We ran r2SCAN molecular dynamics on one impact of a neutral 12 eV He atom on bare Si(100), with buckled dimers (p(2×2)) (incident along the normal, on a line that passes 1.79 Å from Si at the top and 0.84 Å from Si 1.4 Å below the top, slab at 0 K, depths below the host's highest atom, negative above it) (remark: one trajectory, not a mean) and found that its lattice kinetic energy of the slab at time 0.5 fs is 0.00 eV, its lattice kinetic energy of the slab at time 3.3 fs is 0.00 eV, its lattice kinetic energy of the slab at time 6 fs is 0.00 eV, its lattice kinetic energy of the slab at time 8.9 fs is 0.02 eV, its lattice kinetic energy of the slab at time 11.9 fs is 0.07 eV and its lattice kinetic energy of the slab at time 15.2 fs is 0.23 eV.

When one impact of a neutral 8 eV He atom on bare W(100) (incident along the normal, on a line that passes 1.27 Å from W at the top and 1.01 Å from W 1.5 Å below the top, slab at 0 K, depths below the host's highest atom, negative above it) is calculated with r2SCAN molecular dynamics (remark: one trajectory, not a mean), the lattice kinetic energy of the slab at time 0.7 fs is 0.00 eV, the lattice kinetic energy of the slab at time 4 fs is 0.00 eV, the lattice kinetic energy of the slab at time 7.4 fs is 0.00 eV, the lattice kinetic energy of the slab at time 10.8 fs is 0.00 eV, the lattice kinetic energy of the slab at time 14.7 fs is 0.02 eV and the lattice kinetic energy of the slab at time 15.6 fs is 0.03 eV.

When one impact of a neutral 6.8 eV Xe atom on bare Pt(111) slab (30° off normal, 0 K slab, initial line of flight 1.00 and 1.90 Å from two Pt atoms of the top layer, depth z positive into the slab from the outermost host atom) is calculated with r2SCAN molecular dynamics (remark: one trajectory, not a mean), the lattice kinetic energy of the slab at time 1.3 fs is 0.00 eV, the lattice kinetic energy of the slab at time 24 fs is 0.00 eV, the lattice kinetic energy of the slab at time 44.4 fs is 0.00 eV, the lattice kinetic energy of the slab at time 64.9 fs is 0.00 eV, the lattice kinetic energy of the slab at time 86.4 fs is 0.06 eV and the lattice kinetic energy of the slab at time 107.2 fs is 1.00 eV.

When one impact of a neutral 5 eV Cl atom on single layer of MoS2 (θ = 0° from the surface normal, impact parameters b1 = 1.44 Å and b2 = 1.89 Å (both top-layer S), T_slab = 0 K, depth = 0 at the topmost host atom, negative above) is calculated with r2SCAN molecular dynamics (remark: one trajectory, not a mean), the lattice kinetic energy of the slab at time 1.3 fs is 0.00 eV, the lattice kinetic energy of the slab at time 13 fs is 0.00 eV, the lattice kinetic energy of the slab at time 24.5 fs is 0.01 eV, the lattice kinetic energy of the slab at time 36.6 fs is 0.05 eV, the lattice kinetic energy of the slab at time 51 fs is 0.81 eV and the lattice kinetic energy of the slab at time 65.5 fs is 1.17 eV.

We ran r2SCAN molecular dynamics on one impact of a neutral 14 eV Ar atom on graphite(0001) surface (45° off normal, 0 K slab, initial line of flight 2.00 and 1.01 Å from two C atoms of the top layer, depth z positive into the slab from the outermost host atom) (remark: one trajectory, not a mean) and found that its lattice kinetic energy of the slab at time 145.6 fs is 4.21 eV.

We ran r2SCAN molecular dynamics on one impact of a neutral 25 eV Ar atom on fluorinated monoclinic HfO2(-111) surface with 18.3 F atoms per nm² (incident along the normal, aimed at a point 0.1 Å from the middle of the widest gap between the top atoms, on a line that passes 1.73 Å from F 1.0 Å above the top and 1.85 Å from F 0.3 Å above the top, slab at 0 K, depths below the host's highest atom, negative above it) (remark: one trajectory, not a mean) and found that its lattice kinetic energy of the slab at time 1.2 fs is 0.00 eV, its lattice kinetic energy of the slab at time 7.1 fs is 0.00 eV, its lattice kinetic energy of the slab at time 13 fs is 0.01 eV, its lattice kinetic energy of the slab at time 19.1 fs is 0.19 eV, its lattice kinetic energy of the slab at time 25.6 fs is 1.33 eV and its lattice kinetic energy of the slab at time 30.4 fs is 3.70 eV.

We ran r2SCAN molecular dynamics on one impact of a neutral 25 eV Ar atom on bare Mo(110) (incident along the normal, on a line that passes 1.56 Å from Mo at the top and 1.68 Å from Mo at the top, slab at 0 K, depths below the host's highest atom, negative above it) (remark: one trajectory, not a mean) and found that its lattice kinetic energy of the slab at time 493.4 fs is 5.42 eV.